Simulation summary

- RuO₂(110) (rutile structure) covered by Os(0001): r2SCAN+rVV10 work of separation 2.51 J/m², work of adhesion (at most twice the metal's surface energy) 2.51 J/m², contact angle 108 degrees, spacing 1.57 Å
- Na(110) on PtCoO2(01−12) (delafossite structure): r2SCAN+rVV10 (remark: this method failed its lab check) work of separation 1.51 J/m², work of adhesion (at most twice the metal's surface energy) 0.53 J/m², contact angle 0 degrees
- Ca₂Si(011) deposited on Y₂O₃(110): r2SCAN+rVV10 work of separation 1.38 J/m², shortest distance across 2.21 Å, interface dipole 1.24 eV
- AlAs(110) deposited on CdSnP₂(110), fit 4: r2SCAN+rVV10 work of separation 1.03 J/m², shortest distance across 2.34 Å, interface dipole -0.02 eV
- TiSb₂(112) deposited on MgF₂(101): r2SCAN+rVV10 (remark: this method failed a lab check: work of separation) work of separation 0.53 J/m²
- P-3m1 HfTe2(0001) on R-3m RbLaO2(10-11): r2SCAN+rVV10 (remark: this method failed a lab check: work of separation) work of separation 0.25 J/m²
- Fd-3m TiW(100) [bcc (100)] on P42/mmc PtS(101): r2SCAN+rVV10 (remark: this method failed a lab check: work of separation) work of separation 4.28 J/m²
- hexagonal C(0001) deposited on Mo₂N(001): r2SCAN+rVV10 work of separation 0.64 J/m², shortest distance across 2.70 Å, contact potential 0.50 eV
- Zr-terminated CaZrO₃(010) (orthorhombic perovskite structure) covered by In(101): r2SCAN+rVV10 (remark: this method failed a lab check: a work of adhesion's change between two substrates) work of separation 0.69 J/m², work of adhesion (at most twice the metal's surface energy) 0.69 J/m², contact angle 70 degrees
- RuO₂(110) deposited on AlNbO₄(110): r2SCAN+rVV10 (remark: this method failed a lab check: work of separation) work of separation 1.22 J/m²
- MgAl₂O₄(001) (spinel structure) covered by Ni(111): r2SCAN+rVV10 (remark: this method failed a lab check: a work of adhesion's change between two substrates) work of separation 1.03 J/m², work of adhesion (at most twice the metal's surface energy) 1.03 J/m², contact angle 126 degrees
- P63/mmc Er(10-10) on I41/amd TiO2(112): r2SCAN+rVV10 (remark: this method failed a lab check: work of separation) work of separation 2.68 J/m²